trigonal CdGe2Cl6 in P-3m1; rev-vdW-DF2; volume 25.4 Å³/atom